| Formula | Case | Method | Mean length of its Hf-O bonds to the surface (before the kick) [Å] | Length of its Hf-F bond to the surface (before the kick) [Å] | Bader charge of the kicked Hf (before the kick) [e] | Mean Bader charge of the F bonded to it (before the kick) [e] | Mean Bader charge of the O bonded to it (before the kick) [e] |
|---|---|---|---|---|---|---|---|
| rearranged form of bare monoclinic HfO2(001), then modified (O replaced by 2 F: 0.9 per nm²) | recoil ejection of Hf from the surface, kick along the outward normal to the Hf atom, which has 5 Hf-O and 1 Hf-F bonds to the surface and lies 1.20 Å below the highest atom, 1.06 nm² cell at 0 K | DFT-r2SCAN | 2.09 | 2.28 | 2.61 | -0.77 | -1.28 |